## ordered Zr0.5Ti1.5Ge(100) surface [No. 107], 5.6 Å slab
GGA-PBEsol results
WF: 3.80 eV

## Y3PtGa3Sn2(10-10) surface [No. 189], 18.8 Å slab
SG4 results
WF: 3.19 eV

## IrNi2(001) surface [No. 139], 10.3 Å slab
GGA-PBEsol results
WF: 4.98 eV

## Ti7Ni3(10-10) surface [No. 186], 13.5 Å slab
HSEsol results
WF: 3.32 eV

## ZrPd2Cu, (100) surface slab, approximately 8 Å in thickness, {110}-oriented with respect to the parent tetragonal axes
HSE results
WF: 4.02 eV

## ScPdSi(001) surface [No. 62], 14.9 Å slab
r²SCAN results
WF: 3.34 eV

## Ta3W4Cr(110) surface [No. 123], 8.9 Å slab
r²SCAN results
WF: 4.78 eV

## ScSbSeTe2, bromine atom occupying a selenium lattice site in a sheet, 1-in-4 replacement
N12 results
WF: 3.86 eV

## Pt3Cu [R-3m], (11-20) surface, 8.2 Å film
GGA-PBEsol results
WF: 5.26 eV

## CaCu9Cd2, (100) surface slab, film thickness ~8 Å
N12-SX results
WF: 4.14 eV

## BaAgCrTe3(010) surface [No. 11], 8.5 Å slab
r²SCAN results
WF: 4.11 eV

## Ta5Mo2(0001) surface [No. 166], 19.5 Å slab
HSE results
WF: 3.54 eV